Simulation summary

Compound; Space group; System; Theory; Remark; Result
V2SiO5; Fddd; temperature: 600; r²SCAN+U; without scattering by spins; "largest eigenvalue of κ_lat (r2SCAN+U, phonon BTE, T = 600 K) 7.96 W/m-K; directionally averaged isotopically pure lattice thermal conductivity κ_lat at 600 K from the Boltzmann transport equation with r²SCAN+U 6.56 W/m-K; r2SCAN+U phonon thermal conductivity in the a direction at 600 K from Boltzmann transport theory 7.96 W/m-K; lattice thermal conductivity along the b axis at 600 K (BTE, r2SCAN+U) 7.94 W/m-K; r²SCAN+U Boltzmann transport lattice thermal conductivity κ_lat along [001] at 600 K 3.77 W/m-K"
LaVO4; P21/c; temperature: 600; r²SCAN+U; -; "largest eigenvalue of κ_lat (r2SCAN+U, phonon BTE, T = 600 K) 1.63 W/m-K; directionally averaged isotopically pure lattice thermal conductivity κ_lat at 600 K from the Boltzmann transport equation with r²SCAN+U 1.45 W/m-K; relative weight of four-phonon processes in the scattering of heat-conducting phonons at 600 K (r2SCAN+U Boltzmann transport) 16.1 %; r2SCAN+U BTE phonon MFP at 50% thermal conductivity accumulation at 600 K 4.2 nm; r2SCAN+U phonon thermal conductivity in the a direction at 600 K from Boltzmann transport theory 1.32 W/m-K; lattice thermal conductivity along the b axis at 600 K (BTE, r2SCAN+U) 1.39 W/m-K"
alpha-chromia; -; temperature: 600; r²SCAN+U; without scattering by spins; "largest eigenvalue of κ_lat (r2SCAN+U, phonon BTE, T = 600 K) 27.03 W/m-K; directionally averaged isotopically pure lattice thermal conductivity κ_lat at 600 K from the Boltzmann transport equation with r²SCAN+U 23.73 W/m-K; r2SCAN+U phonon thermal conductivity in the a direction at 600 K from Boltzmann transport theory 21.85 W/m-K; lattice thermal conductivity along the b axis at 600 K (BTE, r2SCAN+U) 21.85 W/m-K; r²SCAN+U Boltzmann transport lattice thermal conductivity κ_lat along [001] at 600 K 27.03 W/m-K"